Computed values

According to HSE06, SnC2N2Se2 (P-1) has a theoretical bandgap energy of 2.88 eV. At the LDA level, ordered Mg0.5Zn0.5O (Cm) shows an atomic volume of 11.6 Å3/atom. At the rVV10 level, C22H12N2O2S (P-1) (pressurized to 1.5 GPa) (remark: doubtful) shows a harmonic mean of the directional hole effective masses of 5.505 mₑ. According to r2SCAN, RbCl2 (I4/mmm) (-1.5% biaxial strain in the (110) plane) has a harmonic mean of the directional hole effective masses of 1.167 mₑ, a strain energy per atom of 1.325 meV atom⁻¹ and an average of the two in-plane principal stresses (tension taken as positive) of -0.421 GPa. At the r2SCAN level, Ge3 Ni2 Sc2 (Cmcm) shows an electronic density of states near the Fermi level (within about 0.4 eV) of 0.435 states/eV per atom. According to PBEsol, Li2 Mg1 S2 Se2 Si1 (Fmm2) has an energy relative to the C2 ordering of 4.954 meV atom⁻¹. According to HSEsol, Co2 Cu1 Ti3 (P4/mmm) has a theoretical bandgap energy of 0.00 eV. According to PET-OMat-S (machine-learned potential), V4CdO10 (Amm2) has an atomic volume of 15.6 Å3/atom. At the r2SCAN level, Br3 Cs1 Yb1 (Pm-3m) (remark: doubtful: two programs disagree under PBEsol) shows an atomic volume of 36.0 Å3/atom. At the BLYP level, ordered W0.25Mo0.75 (P2/m) ([001] axis strained by +1.5%, remaining dimensions unchanged) shows an electronic density of states near the Fermi level (within about 0.2 eV) of 0.635 states/eV per atom and an average band velocity magnitude at E_F of 6.906 10⁵ m/s. At the SevenNet-l3i5 (machine-learned potential) level, Ba6Mo3O14 (P3) (remark: without LO-TO splitting) shows a top zone-centre optical mode of 818 cm-1. At the MS-PBEl level, LiS (lithium disulfide) (P6_3/mmc) (+1.5% (0001) biaxial strain) shows a CBM effective mass of 0.58 mₑ. At the LDA level, Ag2 Au1 Te2 (C2/m) (remark: doubtful: it includes the strain energy of another functional's geometry) shows a formation enthalpy of 0.12 eV atom⁻¹. According to PBEsol, Cs1 F6 Li1 Zr1 (P312) (+1.5% (0001) biaxial strain) has a harmonic mean of the directional hole effective masses of 2.581 mₑ, a strain energy per atom of 1.190 meV atom⁻¹ and an average of the two in-plane principal stresses (tension taken as positive) of 0.686 GPa. At the PBEsol level, Hf1 Nb1 Sn1 Ti1 (P4mm) (+1.6% (001) biaxial strain) shows an atomic volume of 19.2 Å3/atom. According to HSE06, As4 Fe2 Mo1 Ti1 (Pm) has a theoretical bandgap energy of 0.00 eV.